Simulation summary

Within r2SCAN+rVV10, BiCdI (bismuth cadmium iodide) (space group No. 11) is found to have a calculated minimum direct band gap with spin-orbit coupling of 0.67 eV.
Within r2SCAN+rVV10, MnRb2SeS2 (space group No. 12) is found to have an electron effective mass along b of 1.5 mₑ and an effective mass of electrons at an angle of 10° to the crystallographic c axis of 13 mₑ.
Within r2SCAN+rVV10, RbCuZrSe3 (space group P21/m) is found to have a shortest Cu–Se distance of 2.42 Å, a shortest Zr–Se distance of 2.61 Å and a shortest Rb–Se distance of 3.38 Å.
intermetallic CrZn12 (space group No. 139) was studied in r2SCAN, where its magnetic moment equals 0.2 μ_B/atom.
PdNaH2F8 (space group No. 2) was studied in HSE06, where its largest sphere-integrated Pd moment magnitude equals 0.41 Bohr magnetons and its largest sphere-integrated F moment magnitude equals 0.17 Bohr magnetons.
intermetallic Y3Zn8In (space group No. 160) was studied in r2SCAN, where its ε″ (interband, 0.5 eV) equals 129, its ε″ (interband, 0.75 eV) equals 69, its ε″ (interband, 1 eV) equals 56, its ε″ (interband, 1.25 eV) equals 41, its ε″ (interband, 1.5 eV) equals 36 and its ε″ (interband, 2 eV) equals 22.
intermetallic Ca3Au4Zn4 (space group No. 71) was studied in r2SCAN, where its density of states at the Fermi level with spin-orbit coupling equals 0.46 per eV per atom.
Within r2SCAN, lithium gallium nitride (space group No. 206) is found to have an electron effective mass for density of states calculations of 0.35 mₑ, a CB effective density of states at 300 K of 5.3e+18 cm^-3, an energy separation between the two lowest conduction bands of 0.12 eV, an effective mass of holes of 1.2 mₑ, a mdh* of 3.9 mₑ and a valence band effective density of states Nv at 300 K of 1.9e+20 cm^-3.
Within HSE06, LiPa2TaO8 (space group Cmmm) is found to have a calculated band gap Eg of 4.5 eV.
Within r2SCAN, intermetallic MgHfAu2 (space group No. 123) is found to have a Hf 5d orbital occupancy per atom of 3.2, a centre of gravity of the occupied Hf 5d states with respect to the Fermi energy of -2.72 eV, an Au 5d orbital occupancy per atom of 9.6 and a centre of gravity of the occupied Au 5d states with respect to the Fermi energy of -5.28 eV.
intermetallic Cr3Rh4Ga (space group No. 139) was studied in r2SCAN, where its Cr 3d orbital occupancy per atom equals 4.9, its centre of gravity of the occupied Cr 3d states with respect to the Fermi energy equals -1.95 eV, its Rh 4d orbital occupancy per atom equals 8.3, its centre of gravity of the occupied Rh 4d states with respect to the Fermi energy equals -2.76 eV, its Ga 4s orbital occupancy per atom equals 1.2 and its centre of gravity of the occupied Ga 4s states with respect to the Fermi energy equals -7.14 eV.
C8H10MnN4O6 (space group No. 14) was studied in r2SCAN+rVV10, where its shortest O–H distance equals 0.99 Å, its shortest N–H distance equals 1.02 Å, its shortest C–H distance equals 1.08 Å, its shortest C–O distance equals 1.25 Å, its shortest N–N distance equals 1.33 Å and its shortest C–N distance equals 1.34 Å.
Within r2SCAN+rVV10, Cd2BaSbAs (space group No. 156) is found to have an electric field gradient Vzz at Ba of -0.42 ×10²¹ V/m², a ηQ(Ba) of 0.00, a magnitude of the Ba quadrupole coupling constant of 2.41 MHz, a Ba NQR frequency ν_NQR (highest line) of 1.20 MHz, an electric field gradient Vzz at Sb of 0.14 ×10²¹ V/m² and a ηQ(Sb) of 0.00.
The 121Sb Mössbauer spectrum of Hf4GaC2Sb (space group P-6m2) was studied in r2SCAN, where its Sb IS vs. InSb equals 0.32 mm/s, its Sb quadrupole interaction eQV_zz equals 8.51 mm/s, its electric field gradient Vzz at Sb equals -19.4 ×10²¹ V/m² and its ηQ(Sb) equals 0.00.
Within r2SCAN, intermetallic Ba3Mg (space group No. 123) is found to have a Drude plasma frequency of 2.58 eV, a vF,rms of 3.82 ×10⁵ m/s, a ρλ of 29.4 ×10⁻¹⁶ Ω m², a minimum plasma energy ħω_p of 2.11 eV, a maximum plasma frequency of 2.78 eV and a ρλ along the most favorable axis of 25.8 ×10⁻¹⁶ Ω m².
TlPu2Br6 (space group P-31m) was studied in r2SCAN+U, where its volume equals 40 Å^3/atom.
AgAu5Ge (silver gold germanide) (space group No. 123) was studied in r2SCAN, where its avg. Bader charge (Ag) equals 0.31 e, its avg. Bader charge (Au) equals -0.18 e and its avg. Bader charge (Ge) equals 0.61 e.
Within r2SCAN+rVV10, C2H8ClN5O (space group P-1) is found to have a formation energy relative to the convex hull of 189 meV atom⁻¹, a cohesion energy of 4.00 eV atom⁻¹ and a ρ of 1.63 g/cm3.
intermetallic Ag2AuGa8 (space group No. 12) was studied in r2SCAN, where its Ga 4p orbital occupancy per atom equals 2.0 and its centre of gravity of the occupied Ga 4p states with respect to the Fermi energy equals -4.03 eV.
intermetallic La3In5 (space group No. 63) was studied in r2SCAN, where its avg. Bader charge (La) equals 1.33 e and its avg. Bader charge (In) equals -0.80 e.
ScBaIO6 (space group No. 149) was studied in r2SCAN, where its electric field gradient Vzz at Ba equals -9.95 ×10²¹ V/m², its ηQ(Ba) equals 0.00, its magnitude of the Ba quadrupole coupling constant equals 56.8 MHz, its Ba NQR frequency ν_NQR (highest line) equals 28.4 MHz, its electric field gradient Vzz at Sc equals 3.07 ×10²¹ V/m² and its ηQ(Sc) equals 0.00.
Within r2SCAN, intermetallic Nb5NiRu6 (space group No. 71) is found to have a Nb 4d orbital occupancy per atom of 4.0, a centre of gravity of the occupied Nb 4d states with respect to the Fermi energy of -3.49 eV, a Ni 3d orbital occupancy per atom of 8.8, a centre of gravity of the occupied Ni 3d states with respect to the Fermi energy of -1.71 eV, a Ru 4d orbital occupancy per atom of 7.3 and a centre of gravity of the occupied Ru 4d states with respect to the Fermi energy of -3.23 eV.
Within r2SCAN, Y3ScP4 (yttrium scandium phosphide) (space group No. 13) is found to have a D(EF) of 0.080 per eV per atom.
Within r2SCAN, intermetallic CaMg2Ag (space group No. 129) is found to have an electric field gradient Vzz at Ca of 1.56 ×10²¹ V/m², a ηQ(Ca) of 0.00, a magnitude of the Ca quadrupole coupling constant of 1.54 MHz, a Ca NQR frequency ν_NQR (highest line) of 0.330 MHz, an electric field gradient Vzz at Ag of -5.63 ×10²¹ V/m² and a ηQ(Ag) of 0.00.
NaMnSe2O8 (space group No. 12) was studied in r2SCAN, where its average Bader volume of Na equals 8.9 Å^3, its average Bader volume of Mn equals 7.8 Å^3, its average Bader volume of Se equals 8.3 Å^3 and its average Bader volume of O equals 15.4 Å^3.
MnNbS4 (manganese niobium sulfide) (space group No. 10) was studied in r2SCAN+rVV10, where its G-modulus equals 19.2 GPa, its modulus of elasticity equals 48.6 GPa, its negative ratio of transverse to axial strain equals 0.27, its ρ equals 3.85 g/cm3, its bulk modulus under hydrostatic loading equals 30.6 GPa and its universal anisotropy index A^U equals 6.6.
La2MnRh3Ge4 (lanthanum manganese rhodium germanide) (space group No. 115) was studied in r2SCAN, where its volume equals 19 Å^3/atom.
Within HSE06, Mn3SnO8 (manganese tin oxide) (space group No. 186) is found to have a calculated band gap Eg of 3.4 eV.
Within r2SCAN, ScNbCo2Sb2 (scandium niobium cobalt antimonide) (space group No. 31) is found to have a volume of 18 Å^3/atom.
Within r2SCAN, intermetallic WCrMnAl (space group No. 216) is found to have a volume-normalized absorption cross section of a small nanosphere in water (400–700 nm) of 5.6 μm²/μm³ and a volume-normalized absorption cross section of a small nanosphere in water (700–1350 nm) of 2.1 μm²/μm³.
BaSr3Mn4O12 (barium strontium manganese oxide) (space group No. 187) was studied in r2SCAN+U shifted to the HSE06 gap, where its photon energy hν at the 1 per micron onset of direct absorption equals 3.72 eV, its calculated onset energy in excess of the band gap Eg equals 0.23 eV, its photon energy hν at the 10 per micron onset of direct absorption equals 3.88 eV, its direct contribution to the absorption coefficient at 589 nm equals 0.00 per μm and its theoretical maximum power conversion efficiency of a 0.5 μm thick solar cell from direct absorption equals 0.6 %.
Within r2SCAN, CaPd4Si3 (calcium palladium silicide) (space group No. 123) is found to have a Drude plasma frequency of 4.94 eV, a vF,rms of 5.52 ×10⁵ m/s, a ρλ of 11.7 ×10⁻¹⁶ Ω m², a minimum plasma energy ħω_p of 3.79 eV, a maximum plasma frequency of 5.42 eV and a ρλ along the most favorable axis of 9.63 ×10⁻¹⁶ Ω m².